Calculated properties

| Crystal | Space group | System | Theory | Remark | Result |
|---|---|---|---|---|---|
| PtTiN<sub>2</sub> | R-3m | - | DFT-PBE | - | lowest zone-center optical phonon frequency (negative if imaginary) -349.8 cm⁻¹ |
| AlB3N4 | P-6m2 | - | PBE+D3(BJ) | - | volume 10 Å³/atom |
| La<sub>4</sub>N<sub>2</sub>Te<sub>3</sub> | Pnnm | - | DFT-PBE | - | formation energy from the elements -1.6 eV atom⁻¹ |
| TiSiO4 | C2 | - | RPBE | - | calculated band gap E<sub>g</sub> 4.0 eV |
| Cs<sub>3</sub>Cr<sub>5</sub>O<sub>9</sub> | P31m | - | PBE+U | - | magnetic moment per atom 0.9 μB per atom |
| ordered Ga<sub>0.5</sub>Al<sub>0.5</sub>P | P3m1 | at 20 gigapascals | GFN1-xTB (tight binding) | - | volume 18 Å³/atom |
| BN | Fmm2 | - | DFT (LDA) | doubtful: it includes the strain energy of another functional's geometry | total-energy difference E − E_R3m 2.38 meV atom⁻¹ |
| W3MoO12 | I4mm | +2.4% biaxial strain in the (001) plane, other dimensions held | PW91 | doubtful: the gap is so narrow that the bands may be inverted | orientationally averaged effective hole mass (harmonic average) 1.688 m_e |
| t-ZrO<sub>2</sub> | - | - | AM05 | - | electron effective mass 0.76 m_e |
| Zr<sub>2</sub>Ta<sub>3</sub>N<sub>5</sub> | R-3m | at 20 gigapascals | DFT (LDA) | - | calculated band gap E<sub>g</sub> 0.0 eV |
| rock-salt HfC | Fm-3m | under biaxial strain of +1% in the (001) plane | PET-OMAD-S (machine-learned potential) | - | volume 12 Å³/atom |
| ordered Sn<sub>0.25</sub>Ge<sub>0.25</sub>Si<sub>0.5</sub>O<sub>2</sub> | Pm | - | rSCAN | - | orientationally averaged effective hole mass (harmonic average) 1.443 m_e |